With r²SCAN, we obtain for an In atom (bonded to 6 O; 2.94 Å from the defect) at interstitial H (charge -1; as H on metal; nearest metals Ga at 1.7 Å, Zn at 1.7 Å, Ga at 2.4 Å, In at 2.9 Å and In at 2.9 Å) in amorphous phase of In-Ga-Zn-O with 3:2:1 cation stoichiometry (remark: not checked against measurements; a learned potential made the glass; usually not the lowest form at this charge; without the cell's charged background, about 0.2 eV higher per unit of positive charge; with the core hole its sign may differ) an In 1s binding energy shift in the initial-state approximation, relative to the In mean in the pristine film of -0.54 eV and a change in the atom's initial-state In 1s binding energy on introducing the defect of -0.02 eV. Calculations on an In atom (with a share of the trapped electrons; neighbours O at 2.14, 2.22, 2.22 and 2.29 Å; nearest metal In at 3.04 Å; 1.91 Å from the defect) at an O vacancy (charge 0; the missing O was bonded to 4 In; nearest metals In at 1.9 Å, In at 2.0 Å, In at 2.4 Å, In at 2.5 Å and In at 3.6 Å) in In₂O₃ in the amorphous state with r²SCAN (remark: not checked against measurements; a learned potential made the glass; it may ionize in a larger cell; with the core hole its sign may differ) yield an In 1s binding energy shift in the initial-state approximation, relative to the In mean in the pristine film of 0.44 eV and a change in the atom's initial-state In 1s binding energy on introducing the defect of 0.25 eV.